First-principles data

With MACE-MPA-0 (machine-learned potential), we obtain for Hf4PtPd [P4/mmm] a cell volume per atom of 19.4 A^3/atom. Calculations on Na3TeF [Pm-3m] (-2.4% biaxial strain in (001), no Poisson relaxation) with HSE06+BSE yield a refractive index at 589 nm including excitonic effects of 2.353. Calculations on In2Al5As7 [I-4m2] with HISS+SOC yield a calculated bandgap of 2.07 eV. Calculations on SrMgLa2 [Pmm2] with r2SCAN yield a cell volume per atom of 37.1 A^3/atom. Calculations on MgZnO2 [I4_1/amd] (at 7.5 GPa) with PET-OMAD-S (machine-learned potential) yield a cell volume per atom of 9.2 A^3/atom. With PBEsol+D3, we obtain for LiLaS2 [R-3m] a lowest q = 0 optical phonon frequency ν_opt (minus sign if imaginary) of 161.3 cm-1. With HSE06, we obtain for Sn2Pt2S7Te [Cm] (+5.4% shear strain between [001] and [010]) (remark: without LO-TO splitting) a maximum zone-center phonon frequency (no LO-TO splitting) of 345 cm-1. With PBEsol, we obtain for BaMnGe [P4/nmm] (remark: doubtful: it relaxed to a cell whose proportions differ from the given one's by over 8%) a lowest q = 0 optical phonon frequency ν_opt (minus sign if imaginary) of 60.23 cm-1. With DD-r²SCANH+SOC, we obtain for CsIF2 [P63/mmc] a calculated lowest direct bandgap of 6.049 eV. With PBEsol, we obtain for Mg3BN3 [P4/mmm] (biaxially strained by +0.8% in the (001) plane) (remark: doubtful: the gap is so narrow that the bands may be crossed or inverted) a calculated lowest direct bandgap of 0.338 eV. With LDA, we obtain for Ca3NP [P6_3/mmc] a highest zone-center phonon frequency of the computed cell of 671.9 cm-1. Calculations on PtPd3 [R-3m] with EAM (force field) yield a cell volume per atom of 14.7 A^3/atom.